[PBE+D3(BJ)] Cd2HgS2Se [P3m1]: average volume per atom = 26.9 A^3/atom